HSE06 run on triclinic Mo1 O5 S1 [P-1] finished: atomic volume = 12.8 Å³ per atom